When tetragonal GaBP₂ in #115 is calculated with optB88-vdW, the E_form is -0.22 eV/atom.